An In atom (bonded to 5 O at 2.07 to 2.32 Å) in amorphous In-Ga-Zn oxide (In:Ga:Zn = 3:2:1) (defect-free, quenched sample 6) was studied in DFT-r2SCAN (remark: such values missed their lab check, which had only other elements; a learned potential made the glass), where its ¹¹⁵In NMR quadrupolar coupling parameter C_Q equals 268 MHz and its electric field gradient asymmetry parameter equals 0.56. Within DD-PBE0 on HSE06 geometries, the Ca_{Al}-La_{Al} associate in α-aluminum oxide (charge 0, spin 1/2, about C1 symmetry, nucleus: La with 10 O at 2.14 to 2.99 Å, part of the defect, 4.09 Å from the atom with the most spin) (remark: the isotropic part lacks core polarization) is found to have an A_iso(¹³⁹La) of 71.3 MHz and an anisotropic HF constant b of ¹³⁹La (defined by A∥ = a + 2b) of 50.8 MHz.